We ran r²SCAN with half a core hole on an O atom (of a hydroxyl; neighbours In at 2.28 Å (which has 6 O), In at 2.30 Å (6 O), In at 2.31 Å (6 O); H at 0.977 Å; 0.98 Å from the defect) at interstitial H (charge +1; as a hydroxyl; nearest metals In at 2.6 Å, Zn at 2.7 Å, In at 2.7 Å, Ga at 2.7 Å and In at 2.8 Å) in amorphous 3:1:1 indium-gallium-zinc oxide (remark: such values missed their lab check; a learned potential made the glass) and found that its shift in the O K-edge absorption threshold with respect to the same atom without the defect is 1.89 eV and its ΔE_centroid (O K-edge XAS, relative to the same atom without the defect) is 1.14 eV.
When an O atom (of a hydroxyl; neighbours In at 2.16 Å (which has 6 O), In at 2.31 Å (6 O); H at 0.969 Å; 0.97 Å from the defect) at interstitial H (charge +1; as a hydroxyl; nearest metals In at 2.6 Å, In at 2.7 Å, Zn at 2.7 Å, Zn at 2.8 Å and Zn at 3.0 Å) in amorphous In-Ga-Zn oxide (In:Ga:Zn = 2:1:2) is calculated with r²SCAN with half a core hole (remark: such values missed their lab check; a learned potential made the glass), the shift in the O K-edge absorption threshold with respect to the same atom without the defect is 2.08 eV and the ΔE_centroid (O K-edge XAS, relative to the same atom without the defect) is 1.26 eV.
We ran r²SCAN with a full core hole on an O atom (neighbours Zn at 1.93 Å (which has 4 O), Zn at 2.05 Å (4 O), In at 2.18 Å (6 O), In at 2.39 Å (6 O); 2.59 Å from the defect) at an O vacancy (charge 0; the missing O was bonded to 1 In, 1 Ga and 2 Zn; nearest metals Ga at 1.5 Å, Zn at 1.8 Å, In at 2.3 Å, Zn at 2.6 Å and Ga at 3.4 Å) in amorphous InGaZnO4 (cooled at 270 K/ps) (remark: such values missed their lab check; a learned potential made the glass; the structure isn't a minimum in HSE06; includes a lasting rearrangement of the glass) and found that its shift in the O K-edge absorption threshold with respect to the same atom without the defect is -0.28 eV and its ΔE_centroid (O K-edge XAS, relative to the same atom without the defect) is -0.29 eV.
When an O atom (neighbours Ga at 1.81 Å (which has 4 O), Ga at 1.83 Å (4 O), In at 2.19 Å (6 O); 1.63 Å from the defect) at an O vacancy (charge +2; the missing O was bonded to 1 In and 3 Ga; nearest metals In at 2.0 Å, Ga at 2.3 Å, Ga at 2.5 Å, Ga at 2.6 Å and Ga at 2.9 Å) in amorphous In-Ga-O with In:Ga = 1:1 is calculated with r²SCAN with half a core hole (remark: such values missed their lab check; a learned potential made the glass), the shift in the O K-edge absorption threshold with respect to the same atom without the defect is -0.08 eV and the ΔE_centroid (O K-edge XAS, relative to the same atom without the defect) is 0.48 eV.
When an O atom (of a hydroxyl; neighbours Ga at 1.91 Å (which has 5 O), Ga at 1.95 Å (5 O); H at 0.978 Å; 0.98 Å from the defect) at interstitial H (charge +1; as a hydroxyl; nearest metals Ga at 2.4 Å, In at 2.5 Å, Ga at 2.5 Å, In at 2.6 Å and In at 3.3 Å) in amorphous In-Ga-O with In:Ga = 3:1 is calculated with r²SCAN with a full core hole (remark: such values missed their lab check; a learned potential made the glass), the shift in the O K-edge absorption threshold with respect to the same atom without the defect is 2.07 eV and the ΔE_centroid (O K-edge XAS, relative to the same atom without the defect) is 1.12 eV.
We ran r²SCAN with a full core hole on an O atom (neighbours In at 2.06 Å (which has 5 O), In at 2.14 Å (5 O), In at 2.19 Å (6 O); 3.16 Å from the defect) at an O vacancy (charge 0; the missing O was bonded to 3 In and 1 Zn; nearest metals In at 2.0 Å, In at 2.4 Å, Zn at 2.6 Å, In at 2.8 Å and Zn at 3.4 Å) in amorphous In-Zn oxide (In:Zn = 1:1) (remark: such values missed their lab check; a learned potential made the glass) and found that its shift in the O K-edge absorption threshold with respect to the same atom without the defect is -0.74 eV and its ΔE_centroid (O K-edge XAS, relative to the same atom without the defect) is 0.28 eV.
We ran LAK with a full core hole on r²SCAN geometries on a hydroxyl's O at interstitial H (charge +1) in amorphous 1:1:4 indium-gallium-zinc oxide (remark: such values missed their lab check; a learned potential made the glass; some sites include a lasting rearrangement of the glass) and found that its O K-edge XAS onset shift vs. the same atom without the defect (mean of the 3 sites with 1 Ga and 2 Zn nearest neighbors) is 1.85 eV, its O K-edge XAS onset shift vs. the same atom without the defect (mean of the 4 sites with 1 In and 2 Zn nearest neighbors) is 2.06 eV, its shift of the onset of the O K-edge absorption (relative to the same atom without the defect, mean over the 3 sites where it's bonded to 3 Zn) is 1.95 eV, its shift in the centre of gravity of the O K-edge absorption with respect to the same atom in the absence of the defect, mean across 15 sites is 0.99 eV, its change in centroid energy of an atom's O K-edge absorption on introducing the defect, lowest of 15 sites is 0.46 eV and its O K-edge XANES centroid shift vs. the same atom without the defect (max of 15 sites) is 1.51 eV.
When an O atom (neighbours In at 2.16 Å (which has 5 O), In at 2.16 Å (5 O), In at 2.23 Å (5 O), In at 2.28 Å (5 O); 2.29 Å from the defect) at an O vacancy (charge +2; the missing O was bonded to 4 In; nearest metals In at 2.2 Å, In at 2.4 Å, In at 2.4 Å, In at 2.7 Å and In at 4.0 Å) in In2O3 in the amorphous state is calculated with r²SCAN with a full core hole (remark: such values missed their lab check; a learned potential made the glass), the shift in the O K-edge absorption threshold with respect to the same atom without the defect is 0.14 eV and the ΔE_centroid (O K-edge XAS, relative to the same atom without the defect) is -0.29 eV.
We ran r²SCAN with a full core hole on an O atom (neighbours Ga at 1.83 Å (which has 4 O), Zn at 1.94 Å (4 O), In at 2.10 Å (5 O); 3.05 Å from the defect) at an O vacancy (charge +2; the missing O was bonded to 1 In, 2 Ga and 1 Zn; nearest metals Ga at 2.1 Å, Ga at 2.2 Å, In at 2.7 Å, Ga at 3.0 Å and Zn at 3.1 Å) in amorphous 2:1:1 indium-gallium-zinc oxide (remark: such values missed their lab check; a learned potential made the glass; includes a lasting rearrangement of the glass) and found that its shift in the O K-edge absorption threshold with respect to the same atom without the defect is -0.03 eV and its ΔE_centroid (O K-edge XAS, relative to the same atom without the defect) is 0.06 eV.
We ran r²SCAN with a full core hole on an O atom (neighbours In at 2.13 Å (which has 6 O), In at 2.15 Å (6 O), In at 2.16 Å (6 O), Zn at 2.28 Å (3 O); 3.62 Å from the defect) at an O vacancy (charge 0; the missing O was bonded to 1 In and 3 Zn; nearest metals Zn at 1.7 Å, Zn at 1.9 Å, In at 2.2 Å, Zn at 2.4 Å and Zn at 3.1 Å) in amorphous In-Zn-O with In:Zn = 1:3 (remark: such values missed their lab check; a learned potential made the glass; it may ionize in a larger cell) and found that its shift in the O K-edge absorption threshold with respect to the same atom without the defect is -0.37 eV and its ΔE_centroid (O K-edge XAS, relative to the same atom without the defect) is -0.15 eV.
When an O atom (neighbours Ga at 1.85 Å (which has 4 O), In at 2.04 Å (5 O), In at 2.22 Å (5 O); 2.87 Å from the defect) at an O vacancy (charge +2; the missing O was bonded to 3 In; nearest metals In at 2.3 Å, In at 2.5 Å, In at 3.0 Å, In at 3.2 Å and In at 3.5 Å) in amorphous 10:1:1 indium-gallium-zinc oxide is calculated with LAK with a full core hole on r²SCAN geometries (remark: such values missed their lab check; a learned potential made the glass), the shift in the O K-edge absorption threshold with respect to the same atom without the defect is -0.53 eV and the ΔE_centroid (O K-edge XAS, relative to the same atom without the defect) is -0.01 eV.
When an O atom (of a hydroxyl; neighbours In at 2.08 Å (which has 6 O), In at 2.18 Å (5 O), Zn at 2.27 Å (5 O); H at 1.010 Å; 1.01 Å from the defect) at interstitial H (charge +1; as a hydroxyl; nearest metals Zn at 2.5 Å, Zn at 2.5 Å, In at 2.5 Å, Ga at 2.8 Å and Ga at 2.8 Å) in amorphous 4:2:3 indium-gallium-zinc oxide is calculated with LAK with a full core hole on r²SCAN geometries (remark: such values missed their lab check; a learned potential made the glass), the shift in the O K-edge absorption threshold with respect to the same atom without the defect is 1.27 eV and the ΔE_centroid (O K-edge XAS, relative to the same atom without the defect) is 1.22 eV.
We ran LAK with a full core hole on r²SCAN geometries on an O atom (neighbours Zn at 1.97 Å (which has 4 O), In at 2.13 Å (5 O), In at 2.22 Å (4 O), In at 2.35 Å (6 O); 2.66 Å from the defect) at an O vacancy (charge 0; the missing O was bonded to 3 In and 1 Ga; nearest metals In at 2.0 Å, In at 2.1 Å, In at 2.3 Å, Ga at 2.6 Å and In at 3.5 Å) in amorphous In-Ga-Zn oxide (In:Ga:Zn = 5:1:3) (remark: such values missed their lab check; a learned potential made the glass; it may ionize in a larger cell) and found that its shift in the O K-edge absorption threshold with respect to the same atom without the defect is -0.55 eV and its ΔE_centroid (O K-edge XAS, relative to the same atom without the defect) is -0.34 eV.
We ran LAK with a full core hole on r²SCAN geometries on an O atom (of a hydroxyl; neighbours Ga at 1.89 Å (which has 4 O), Zn at 2.06 Å (4 O); H at 0.965 Å; 0.97 Å from the defect) at interstitial H (charge +1; as a hydroxyl; nearest metals Ga at 2.4 Å, Zn at 2.6 Å, Zn at 2.7 Å, Zn at 2.8 Å and Ga at 3.2 Å) in amorphous 1:3:6 indium-gallium-zinc oxide (remark: such values missed their lab check; a learned potential made the glass) and found that its shift in the O K-edge absorption threshold with respect to the same atom without the defect is 0.60 eV and its ΔE_centroid (O K-edge XAS, relative to the same atom without the defect) is 0.71 eV.
When an O atom (of a hydroxyl; neighbours Zn at 1.94 Å (which has 4 O), Zn at 2.11 Å (4 O), In at 2.30 Å (6 O); H at 0.975 Å; 0.98 Å from the defect) at interstitial H (charge +1; as a hydroxyl; nearest metals Zn at 2.3 Å, Zn at 2.5 Å, Zn at 2.5 Å, In at 2.6 Å and In at 2.7 Å) in amorphous 3:1:2 indium-gallium-zinc oxide is calculated with r²SCAN with a full core hole (remark: such values missed their lab check; a learned potential made the glass), the shift in the O K-edge absorption threshold with respect to the same atom without the defect is 1.93 eV and the ΔE_centroid (O K-edge XAS, relative to the same atom without the defect) is 0.96 eV.
When an O atom (neighbours Zn at 1.92 Å (which has 4 O), Zn at 1.97 Å (6 O), In at 2.12 Å (5 O), Ga at 2.17 Å (6 O); 2.95 Å from the defect) at an O vacancy (charge 0; the missing O was bonded to 1 In, 1 Ga and 2 Zn; nearest metals Zn at 1.8 Å, Ga at 2.1 Å, In at 2.5 Å, Zn at 2.6 Å and Zn at 2.9 Å) in amorphous 1:1:2 indium-gallium-zinc oxide is calculated with r²SCAN with a full core hole (remark: such values missed their lab check; a learned potential made the glass), the shift in the O K-edge absorption threshold with respect to the same atom without the defect is -0.74 eV and the ΔE_centroid (O K-edge XAS, relative to the same atom without the defect) is 0.03 eV.
We ran r²SCAN with half a core hole on an O atom (neighbours Ga at 1.86 Å (which has 3 O), Ga at 1.89 Å (5 O), Zn at 1.93 Å (4 O); 2.48 Å from the defect) at an O vacancy (charge 0; the missing O was bonded to 2 Ga and 1 Zn; nearest metals Ga at 1.5 Å, Ga at 1.6 Å, Zn at 2.1 Å, Zn at 3.4 Å and Ga at 3.5 Å) in amorphous 1:2:1 indium-gallium-zinc oxide (remark: such values missed their lab check; a learned potential made the glass) and found that its shift in the O K-edge absorption threshold with respect to the same atom without the defect is -0.58 eV and its ΔE_centroid (O K-edge XAS, relative to the same atom without the defect) is -0.13 eV.
When the O atom (of those within 4 Å) whose 1s level changes most at an O vacancy (charge 0) in amorphous 1:3:2 indium-gallium-zinc oxide is calculated with r²SCAN with half a core hole (remark: such values missed their lab check; a learned potential made the glass), the edge-onset shift ΔE in the O K-edge absorption spectrum versus the same atom in the defect-free host, highest of 16 sites is 0.29 eV, the 1σ width of the distribution of O K-edge absorption onset shifts over 16 sites is 0.44 eV, the O K-edge XAS onset shift vs. the same atom without the defect (mean of the 4 sites with 2 Ga and 1 Zn nearest neighbors) is -0.11 eV, the O K-edge XAS onset shift vs. the same atom without the defect (mean of the 3 sites with 1 Ga and 3 Zn nearest neighbors) is -0.08 eV, the O K-edge XAS onset shift vs. the same atom without the defect (mean of the 3 sites with 1 In and 2 Ga nearest neighbors) is -0.58 eV and the shift of the onset of the O K-edge absorption (relative to the same atom without the defect, mean over the 3 sites where it's bonded to 1 In, 2 Ga and 1 Zn) is -0.72 eV.
When an O atom (neighbours Ga at 1.87 Å (which has 5 O), Ga at 1.89 Å (5 O), Ga at 1.89 Å (4 O); 2.71 Å from the defect) at an O vacancy (charge +2; the missing O was bonded to 3 Ga; nearest metals Ga at 1.9 Å, Ga at 2.1 Å, Ga at 2.3 Å, Ga at 3.0 Å and Ga at 3.1 Å) in amorphous Ga2O3 is calculated with r²SCAN with a full core hole (remark: such values missed their lab check; a learned potential made the glass; includes a lasting rearrangement of the glass), the shift in the O K-edge absorption threshold with respect to the same atom without the defect is -0.31 eV and the ΔE_centroid (O K-edge XAS, relative to the same atom without the defect) is 0.16 eV.
We ran LAK with a full core hole on r²SCAN geometries on an O atom (of a hydroxyl; neighbours Zn at 2.10 Å (which has 4 O), In at 2.28 Å (5 O), In at 2.36 Å (6 O); H at 0.998 Å; 1.0 Å from the defect) at interstitial H (charge +1; as a hydroxyl; nearest metals Zn at 2.5 Å, In at 2.6 Å, In at 2.7 Å, In at 3.1 Å and Ga at 3.2 Å) in amorphous 5:1:6 indium-gallium-zinc oxide (remark: such values missed their lab check; a learned potential made the glass) and found that its shift in the O K-edge absorption threshold with respect to the same atom without the defect is 1.88 eV and its ΔE_centroid (O K-edge XAS, relative to the same atom without the defect) is 0.75 eV.